We ran PBEsol on a neutral Y-on-Al antisite in YSc4AlN6 (space group P3m1) (48-atom cell, from the pure elements) and found that its formation energy is -0.2 eV.
When a neutral In-on-Sb antisite (site 7 of 7) in InGa6Sb7 (space group P1) (28-atom cell, from the pure elements) is calculated with HSE06 (remark: doubtful: it includes the strain energy of another functional's geometry), the formation energy is 1.9 eV.